Computed values

crystal	case	functional	remark	result
dangling bond on a silicon atom with two Si and one O nearest neighbors, in the vicinity of the interface of the Si(001)/SiO2/Al2O3 stack	in the silicon layer, 0.5 Å away from interface 4 with SiO2, bottom (001) face	hybrid DFT (HSE06)	one site in one model	net magnetic moment (spin only) in charge state 0 1 μB; shortest bond distance from the Si atom, to a neighbouring O, charge state 0 1.651 Å; Q(Si) from IAO analysis, charge state 0 0.54 e; maximum Hirshfeld spin moment on a single atom (Si), charge state 0 0.56 μB
adatom of Mo on free-standing monolayer MoS2 (2H) under 2% biaxial compression	-	hybrid DFT (HSE06)	the same atoms are lower as another defect; such sites, shapes and spins missed their lab check	total spin magnetisation (q = +1) 5 μB; total spin magnetisation (q = 0) 6 μB; total spin magnetisation (q = -1) 3 μB
C dangling bond (backed by three Si) near the interface of nitrided SiO2 on 4H-SiC(11-20)	0.8 Å into the 4H-SiC from interface 2	hybrid DFT (HSE06)	one site in one model	net magnetic moment (spin only) in charge state +1 0.00 μB; shortest bond distance from the C atom, to a neighbouring Si, charge state +1 1.865 Å; Q(C) from IAO analysis, charge state +1 -0.61 e
complex of added H and an O dangling bond (two Hf nearest neighbors) in the vicinity of the a-HfO2/single-layer WSe2 interface	in the amorphous HfO2, 1.0 Å away from interface 2	HSE06+D3(BJ)	one site in one model	net magnetic moment (spin only) in charge state 0 0.00 μB